Simulation summary

At the r²SCAN level, Re diffusing by the vacancy mechanism in V$_2$AlC in P6$_3$/mmc (Al-site substitutional–vacancy pair, vacancy also on the Al site) shows a magnetic moment of Re at the transition state of 0 Bohr magnetons, a relaxation volume at the saddle point of -1.4 Å^3, a closest Re-V contact in the saddle-point configuration of 2.43 angstrom and a closest Re-Al contact in the saddle-point configuration of 2.50 angstrom.